First-principles data

Mo(110) contact to 1L BiOBr | r²SCAN+rVV10 | unrelaxed work of separation W_sep: 0.695 J m⁻² | interlayer distance: 2.581 angstrom | contact work function: 4.797 eV | shift of the vacuum level caused by the 2D overlayer: -0.583 eV